| Compound | Symmetry | Functional | Remark | Cell volume per atom [Å3/atom] |
|---|---|---|---|---|
| GeSb2Se4 | R3m | rev-vdW-DF2 | - | 26.0 |
| tetragonal Na4Fe2ZnCdAs4 | I-42m | DFT-PBEsol | not the ground state | 19.7 |